Computed values

| Formula | System | Functional | Remark | Result |
|---|---|---|---|---|
| pristine Cu(111) after an uptake of 9.1 Cl atoms nm⁻² | recoil ejection of Cl from the surface, one trajectory with 3.021 eV imparted along the outward normal to the topmost atom, Cl, held to the surface by 3 Cl-Cu bonds, 0.66 nm² surface cell at 0 K | r²SCAN molecular dynamics | - | vertical rise Δz of Cl at 14.62 fs 0.56 angstrom; vertical rise Δz of Cl at 28.21 fs 1.01 angstrom; vertical rise Δz of Cl at 48.31 fs 1.53 angstrom; vertical rise Δz of Cl at 73.52 fs 2.06 angstrom; vertical rise Δz of Cl at 100.31 fs 2.52 angstrom |
| a-HfO2 with OH at 6.7 per nm², then chlorine-substituted (Cl for OH, 5.0 per nm²) | recoil ejection of Cl from the surface, Cl sitting 2.01 Å below the top atom, 3-fold coordinated to substrate Hf, one run after a 7.69 eV kick straight out along the normal, lateral cell area 1.19 nm², 0 K | r²SCAN molecular dynamics | the fragment may still share charge with the slab where its flight was stopped; a learned potential made the glass | vertical rise Δz of Cl at 75.82 fs 3.53 angstrom; vertical rise Δz of Cl at 90.82 fs 4.03 angstrom; vertical rise Δz of Cl at 105.82 fs 4.50 angstrom |
| germanium (100) (clean p(2×2) asymmetric-dimer starting surface, HCl uptake 4.7 nm⁻²) | recoil ejection of Cl from the surface, T = 0 K, cell area A = 1.28 nm², E_recoil = 4.224 eV, outward and ⊥ surface, outermost Cl bound to 1 surface Ge, single trajectory | r²SCAN molecular dynamics | - | vertical rise Δz of Cl at 12.9 fs 0.59 angstrom; vertical rise Δz of Cl at 23.84 fs 1.01 angstrom; vertical rise Δz of Cl at 41.44 fs 1.56 angstrom; vertical rise Δz of Cl at 61.24 fs 2.03 angstrom; vertical rise Δz of Cl at 85.44 fs 2.51 angstrom |